* 180° polarization domain wall on (10-10) in wurtzite-structure Zn0.833Mg0.167O, IDB*-type inversion domain wall (zigzag), one random occupation of a 216-site cell: LDA on r2SCAN+rVV10 geometries (remark: not checked against measurements) domain wall energy 184 mJ/m², mean barrier for uniform one-step translation of the domain wall without kinks or nuclei 249 mJ/m²
* gas-phase reaction AlMe2(NH2) → AlMe2 + NH2: PBE0-D3(BJ) d(Al-N) to the leaving ligand in the reactant 1.774 Å, Wiberg-Mayer bond order to the leaving group (total) 0.97, inverse compliance constant of the breaking bond 379 N/m, sum of Bader atomic charges over the leaving ligand in the reactant -0.82 e, unrelaxed electronic dissociation energy 459 kJ mol⁻¹
* gas-phase dissociative ionization e⁻ + ZrCp2Me2 → ZrCpMe2 + Cp⁺ + 2 e⁻: r2SCAN-D4//ωB97X-D3(BJ) (remark: not checked against measurements) 0 K thermochemical threshold energy 12.31 eV
* iridium (211) surface with adsorbed OH, A = 1.09 nm²: rev-vdW-DF2 E_f per adsorbate at 0.9 nm⁻² (average, referenced to H2O(g) and H2(g)) -0.68 eV, E_f per adsorbate at 3.7 nm⁻² (average, referenced to H2O(g) and H2(g)) -0.52 eV, E_f per adsorbate at 5.5 nm⁻² (average, referenced to H2O(g) and H2(g)) -0.43 eV, E_f per adsorbate at 12.8 nm⁻² (average, referenced to H2O(g) and H2(g)) -0.23 eV, E_f per adsorbate at 14.6 nm⁻² (average, referenced to H2O(g) and H2(g)) -0.13 eV, E_f per adsorbate at 16.4 nm⁻² (average, referenced to H2O(g) and H2(g)) -0.04 eV
* formation of cyclo[C(CCH2)CCHCHCH]* and H* from cyclo[C(CCH3)CCHCHCH]* on the NiSi(111) facet with Ni/Si termination: harmonic transition-state theory on r2SCAN+rVV10//rev-vdW-DF2 (remark: the same calculation in rev-vdW-DF2 missed its lab check on barriers) log10 of the forward rate constant in s⁻¹ at 200 °C 3.8, log10 of the forward rate constant in s⁻¹ at 300 °C 5.2, log10 of the forward rate constant in s⁻¹ at 400 °C 6.2, log10 of the site-normalized backward rate constant in s⁻¹ at unit coverages, 300 °C 1.6
* La-doped In2O3 (Ia-3, 9.5×10²⁰ cm⁻³, 3.12% of In sites substituted), charge-neutral periodic doping, site bonded to 6 oxygen atoms, cell fixed to the undoped r2SCAN lattice, dopant site symmetry 2, no spin-orbit interaction: LAK on r2SCAN geometries (remark: not checked against measurements; another form is close in energy, and other methods may prefer it) ΔE on doping of the lowest split VBM level -0.075 eV, weight of the lowest split VBM level in the spectral function 14 %, change in energy with doping of the next-to-lowest level arising from valence band edge splitting -0.006 eV, share of the valence-band-edge spectral weight in the second-lowest split level 80 %
* H-decorated O vacancy near the interface of amorphous SiO2 on amorphous InGaZnO4 (interface model 2), 1.3 Å into the a-InGaZnO4 from interface 2: HSE06 hybrid DFT (remark: one site in one model; a lower structure may be missing; the passivant doesn't stay bonded at the defect; its depth differs with its charge; not checked against measurements) binding energy with respect to atomic H (positive = exothermic binding) at EF = EV of amorphous InGaZnO4 6.05 eV, detachment energy of hydrogen as a free atom when the Fermi level lies at midgap of amorphous InGaZnO4 4.74 eV, energy released on binding a free H atom, with the Fermi level at the conduction-band minimum of amorphous InGaZnO4 3.43 eV
* gas-phase electron-impact dissociative ionization PbI3 + e⁻ → I⁺ + PbI2 + 2e⁻: ωB97M-V//ωB97X-D3(BJ) (remark: not checked against measurements) 0 K thermochemical threshold energy 10.83 eV